Calculated properties

Calculations on ordered CaMg$_{0.5}$Cd$_{0.5}$ZrTiO$_6$ in P4$_2$ with r2SCAN yield an E$_{form}$ of -3.22 eV per atom.
With r2SCAN, we obtain for NiRhBeSi in Pmmm an E$_{form}$ of -0.59 eV per atom.
Calculations on Nb$_2$Ru$_2$Ir in P4/m with r2SCAN yield an E$_{form}$ of -0.36 eV per atom.
Calculations on Ti$_2$Fe in I4/mcm with r2SCAN yield an E$_{form}$ of -0.01 eV per atom.
With r2SCAN+rVV10, we obtain for In3BrF2 in Pn-3m an E$_{form}$ of -1.35 eV per atom.
With r2SCAN, we obtain for rock-salt ZrN in Fm-3m an E$_{form}$ of -1.94 eV per atom. In experiments on ZrN (Fm-3m), the formation enthalpy is -87 kcal/mol (298 K).
Calculations on Ta3V2Cr4 in Imma with PBEsol yield an E$_{form}$ of -0.17 eV per atom.
Calculations on BaCuSi2BS7 in P31 with r2SCAN yield an E$_{form}$ of -0.93 eV per atom.
Calculations on yttrium scandate (YScO$_3$) in R3c with r2SCAN yield an E$_{form}$ of -3.83 eV per atom.
Calculations on Ti$_3$In in I4/mmm with r2SCAN yield an E$_{form}$ of -0.20 eV per atom.
Calculations on Tl$_7$Ca$_2$Cd$_{12}$Te$_9$F$_{17}$ in P-4m2 with r2SCAN yield an E$_{form}$ of -1.77 eV per atom.
Calculations on Ti$_5$C$_2$N in R-3m with r2SCAN yield an E$_{form}$ of -1.04 eV per atom.
Calculations on PaTe in Pm-3m with r2SCAN+rVV10 yield an E$_{form}$ of -0.80 eV per atom.
Calculations on Re$_6$ZnAl$_2$ in I4/mmm with r2SCAN yield an E$_{form}$ of -0.17 eV per atom.
With r2SCAN, we obtain for HoPtAl in Pnma an E$_{form}$ of -1.27 eV per atom.
Calculations on ZnGaTiN$_3$ in Cc with r2SCAN yield an E$_{form}$ of -0.90 eV per atom.
With PBEsol, we obtain for Ti$_2$ReCo$_2$Be in P4/mmm an E$_{form}$ of -0.33 eV per atom.
Calculations on Ir2Si in P-62m with r2SCAN yield an E$_{form}$ of -0.34 eV per atom.
With r2SCAN, we obtain for Hf$_9$HgSn$_2$ in P4/mmm an E$_{form}$ of -0.20 eV per atom.
With r2SCAN, we obtain for Ta2Mn in I4/mcm an E$_{form}$ of 0.06 eV per atom.
Calculations on VW$_4$B$_3$ in I4/mcm with r2SCAN yield an E$_{form}$ of -0.47 eV per atom.
With r2SCAN, we obtain for PdHf$_3$O$_8$ in P2 an E$_{form}$ of -2.89 eV per atom.
With r2SCAN, we obtain for ordered Hg$_{0.25}$Cd$_{0.5}$Zn$_{0.25}$S in Pmn2$_1$ an E$_{form}$ of -0.70 eV per atom.
Calculations on YBiHf$_2$O$_8$ in P1 with r2SCAN yield an E$_{form}$ of -2.98 eV per atom.